Q: What does RPBE//rev-vdW-DF2 give for NbBr5 adsorbed on a silicon-terminated NbSi2(10-12) slab precovered with 5.2 iodine atoms per nm² (supercell area of 1.53 nm²) (remark: a rough estimate, and no saddle; the path's top lies elsewhere)?
A: The energy barrier for the molecule to penetrate the adlayer, relative to the gas phase is 2.27 eV.

Q: What does HISS + transition-state theory with r²SCAN prefactors give for interstitial H in amorphous InGaZnO4 of low density (5.53 g/cm³) (168-atom sample no. 5) (remark: a learned potential made the glass; the activation energy is too high, to judge by measurements)?
A: The lg(D_0 / cm² s⁻¹), charge state +1, Arrhenius fit over 100–400 °C is -1.5.

Q: What does hybrid DFT (HSE06) give for rhenium on the aluminum site in AlN (aluminum nitride) (net magnetization 4 μB (q = 0), 5 μB (q = -1), metastable geometry for q = 0) (remark: such barriers missed their lab check, and real ones can be far lower)?
A: The classical electron capture barrier at charge 0 from the configuration coordinate diagram is 0.14 eV and the electron capture barrier from Marcus theory (initial charge state 0) is 0.15 eV.

Task: estimate the DFT (r2SCAN) result for an O atom (bonded to 4 In; 2.43 Å from the defect) at an O vacancy (charge +2; the missing O was bonded to 2 In and 2 Zn; nearest metals Zn at 2.4 Å, In at 2.6 Å, Zn at 2.6 Å, In at 2.7 Å and In at 3.3 Å) in amorphous 5:1:3 indium-gallium-zinc oxide (remark: not checked against measurements; a learned potential made the glass; includes a lasting rearrangement of the glass; without the cell's charged background, about 0.2 eV higher per unit of positive charge; with the core hole its sign may differ).
Answer: O 1s XPS binding energy shift (initial-state approximation) referenced to the mean of all O sites in the defect-free film 0.15 eV and ΔE_B(O 1s, initial state) with respect to the same site in the defect-free cell 0.23 eV

Q: What does HISS give for Si on C's site next to interstitial O in 4H-SiC (space group P63mc) (on the quasi-cubic site of C, net spin 1 μB at charge +3 and 0 μB at charge +2) (remark: one charge is never the lowest (negative U); this method missed its lab check)?
A: The (+2/+3) level relative to the valence band maximum is 0.25 eV and the (+2/+3) level's depth below the conduction band minimum is 3.43 eV.

Q: What does hybrid DFT (HSE06) give for Co_Mo–V_Te complex in free-standing monolayer 2H-MoTe2 (remark: a charge is only barely stable)?
A: The highest thermodynamically stable charge state is 1 e and the stable charge state, min. is -2 e.

Task: estimate the harmonic transition-state theory on optB88-vdW//rev-vdW-DF2 result for the reaction Ni(dmap)2* → Ni(CH3N(CH3)CH2C(CH3)O)(dmap)* + H* on Ni/Si-terminated NiSi(111) precovered with 2.6 H per nm² (1.54 nm² cell, dmap: 1-dimethylamino-2-propoxide) (remark: the same calculation in rev-vdW-DF2 missed its lab check on clean surfaces' barriers; the layer rearranges into a higher form than its reference, and a lower one may exist; may be too fast, as any rise to the separated fragments isn't counted).
Answer: decadic logarithm of the forward rate coefficient in s⁻¹ at 200 °C -5.0, decadic logarithm of the forward rate coefficient in s⁻¹ at 300 °C -1.9, decadic logarithm of the forward rate coefficient in s⁻¹ at 400 °C 0.3 and log10 of the reactive sticking coefficient at 300 °C, neglecting site blocking by the layer 0.0

Q: What does DFT (r2SCAN) give for Zn at the Σ3 (110) twist grain boundary in bcc Mo (1.19 solute atoms per nm²) (remark: this method missed its lab check)?
A: The ΔE_seg of the lowest-energy segregation site vs. the most stable bulk Mo site (negative = favourable) is -0.15 eV.

Task: estimate the HSE06 on r²SCAN geometries result for an O atom (bonded to 3 Ga; to 2 Ga without the defect; 3.75 Å from the defect) at interstitial H (charge -1; as a hydroxyl; nearest metals Ga at 2.5 Å, Ga at 2.5 Å, Ga at 2.6 Å, Ga at 2.6 Å and Ga at 2.9 Å) in a-In-Ga-O (cation ratio In:Ga = 1:5) (remark: such values missed their lab check; a learned potential made the glass; metals trap two of the electrons, and in HSE06 such forms are almost never as stable as charge +1; includes a lasting rearrangement of the glass; the sign means little, as η is near 1).
Answer: electric quadrupole coupling constant C_Q of the O-17 nucleus -5.23 MHz

Q: What does r²SCAN on r²SCAN+rVV10 geometries give for a C atom (bonded to 2 C and N) of intact adsorbed aniline on bare alpha-Al2O3 (1-102) (surface concentration Γ = 0.82 nm⁻²)?
A: The Bader charge on C in the ground state is 0.36 e, the q_Bader(C) with the core hole (hole charge included) is -0.86 e and the change in adsorbate Bader electron population from the ground state to the core-hole state (overestimates electron transfer) is 0.13.

Q: What does ωB97X-D3(BJ) give for the reactant complex (RC) of the protolysis AlH(CH3)2(g) + PH3(g) → AlH(CH3)(PH2)(g) + CH4(g) (multiplicity: singlet)?
A: The S − ΣS(free reactants) at 298 K, 1 bar is -138.9 J/(mol K) and the net charge of the first reactant fragment from Hirshfeld population analysis is -0.28 e.

Task: estimate the HSE06//r²SCAN+rVV10 result for the removal of one surface atom as SrBr2(g) on bare SrO-terminated tetragonal SrTiO3(001) after adsorption of 7.4 HBr per nm² (1.21 nm² supercell) (remark: not checked against measurements; a rebuilt layer, which a real surface needn't reach; an upper bound).
Answer: removal energy at the easiest site found, with any ligands taken from the surface 2.88 eV

Task: estimate the r²SCAN ΔSCF on r²SCAN+rVV10 geometries result for a Cl atom (in Cl3Hf; bonded to Hf, and to 3 Ta of the surface; one of 2 alike) of the adsorbed product of the step HfCl4 → HfCl3* + Cl* on adsorbate-free Ta(110) (surface concentration Γ = 0.81 nm⁻²) (remark: its lab check passed, but had no case like this; the product may have lower forms).
Answer: Cl 2p3/2 core-level binding energy relative to E_F (calibrated against one experimental peak) 200.29 eV

Task: estimate the transition-state theory with Eckart tunneling on r²SCAN-D4//ωB97X-D3(BJ) result for the gas-phase insertion MoO2Cl2 + GeH2 → MoO2(GeH2Cl)Cl (remark: the same calculation in ωB97M-V missed its lab check on rates; in ωB97M-V at 300 °C it's limited by collisions, so only an upper bound; overstated, as the saddle lies below the reactants; may be far slower at low pressure).
Answer: log10 of the bimolecular rate constant in cm³/(molecule·s) at 100 °C (high-pressure limit) -9.5, log10 of the bimolecular rate constant in cm³/(molecule·s) at 200 °C (high-pressure limit) -9.5, log10 of the bimolecular rate constant in cm³/(molecule·s) at 300 °C (high-pressure limit) -9.4 and log10 of the bimolecular rate constant in cm³/(molecule·s) at 400 °C (high-pressure limit) -9.4

Q: What does DFT (r2SCAN) give for a boron–vacancy defect pair (B(Ga)–V(N)) in GaN (gallium(III) nitride) (charge +3, Cs symmetry, local vibrational mode: the 5th highest of 9, mostly of atoms other than the defect's B, in a phonon gap)?
A: The fractional contribution to the kinetic energy of the mode from one nitrogen atom located 1.53 Å from the defect boron is 0.56, the fractional contribution to the mode's kinetic energy from the larger contributor of 2 nitrogen atoms 1.52 Å from the defect's boron is 0.18 and the fraction of the mode's kinetic energy on an N atom 1.52 Å from the defect's B (smaller fraction of 2 such atoms) is 0.05.

Q: What does hybrid DFT (HSE06) give for V_As+F near the interface of Al2O3 and In-terminated InAs(001) (2.0 Å into InAs from interface 1 (cation-terminated top (001) face of InAs, in contact with Al2O3)) (remark: one site in one model; includes a wider rearrangement of the stack; the defect moves or rebonds away from this site; its depth differs with its charge; not checked against measurements)?
A: The E_bind of F (isolated-atom reference, positive = stable against loss of the atom), same charge +2 with and without the atom is 4.31 eV, the energy gain upon attaching an isolated fluorine atom with the electron chemical potential at the VBM of InAs is 3.93 eV and the energy released on binding a free F atom with the Fermi level in the middle of the InAs band gap is 4.05 eV.

Task: estimate the hybrid DFT (HSE06) result for Se on Te's site in zinc-blende CdTe (space group F-43m).
Answer: sole stable charge state 0.00 e

Task: estimate the DD-PBE0 result for H interstitial in amorphous In-W-Zn-O (In:W:Zn = 3:1:2) (model 5 (155 atoms/cell), Fermi level at E_C, reservoir ½H2) (remark: a learned potential made the glass; not checked against measurements; includes a lasting rearrangement of the glass).
Answer: ΔE_f of OH adjacent to two trapped electrons at its lowest-energy site (q = -1) -1.82 eV

Task: estimate the r²SCAN+rVV10 on rescaled r²SCAN geometries result for P trapped at a vacancy of Ta in TaN (space group P-62m) (the lowest of the inequivalent Ta sites, P next to 3 N, including the vacancy's formation, P taken from PH3 with release of H2, removed Ta referred to the pure element) (remark: not checked against measurements).
Answer: heat of solution without zero-point correction 4.20 eV and solution energy including r2SCAN zero-point energy 4.03 eV

Q: What does rev-vdW-DF2 give for adsorbed SiCHCH2 → adsorbed CH2CH + adsorbed Si on θ-CuAl2(101) with Al/Cu termination (remark: not checked against measurements)?
A: The reaction energy E_rxn, non-interacting separate adsorbates is -0.14 eV.

Task: estimate the rev-vdW-DF2 result for the reaction HI* → H* + I* on Ir(111) precovered with 3.1 acac per nm² (1.61 nm² cell, acac: acetylacetonate) (remark: this method missed its lab check on clean surfaces' barriers; the layer has a lower arrangement that the search missed; the barrier may be far too high, as the path may not begin at the reactant's lowest pose; the layer rearranges into a higher form than its reference, and a lower one may exist; the search may have missed a lower arrangement of the layer; the saddle is mainly another motion than the bond's breaking).
Answer: forward activation barrier from the adsorbed reactant 0.58 eV and transition-state level on the energy profile, with the gas-phase reactant as zero 0.34 eV

Task: estimate the r²SCAN+rVV10 result for the band of the bend of OH bonded to two Hf (the 2nd highest in wavenumber of 5 such; one mode per cell) at the reacting site after the step O-H* + O-HfCl3* → (O)2HfCl2* + HCl (earlier: HfCl4 binds at O-H and loses Cl as HCl) on amorphous HfO2 with a surface OH density of 6.7 nm⁻² (1.2 nm² surface cell) (remark: not checked against measurements; one small patch, and a learned potential made the glass; the product may have lower forms).
Answer: out-of-plane IR intensity per cell 1.9 km/mol

Task: estimate the hybrid DFT (HSE06) result for C on N's site next to Si on B's site in h-BN (space group P63/mmc) (at the measured lattice, charge +1, spin 1/2, about Cs symmetry, nucleus: N with 2 B at 1.44 to 1.45 Å and 1 Si at 1.67 Å, 2.76 Å from the atom with the most spin, mean of 2 alike).
Answer: nitrogen-14 hyperfine interaction tensor eigenvalue closest to zero 0.81 MHz, ¹⁴N HFC principal value A_ii (second largest in magnitude) 0.86 MHz, ¹⁴N HFC tensor principal value of greatest magnitude 4.10 MHz and core contribution to A_iso(¹⁴N) -0.90 MHz

Task: estimate the PBE0-D3(BJ)//ωB97X-D3(BJ) result for the gas-phase dissociative ionization e⁻ + Sc(NMe2)3 → Sc(NMe2)2 + NMe2⁺ (rearranged) + 2 e⁻ (remark: not checked against measurements).
Answer: E_th (thermochemical, 0 K) 9.45 eV